Simulation summary

compound & symmetry & method & result \\
\hline
ScTi3B6C & R3m & DFT (r2SCAN) & incompressibility 239 GPa \\
CoCu$_3$Be$_4$ & Im$\bar{3}$m & DFT (r2SCAN) & cell volume per atom 9.3 Å^3/atom \\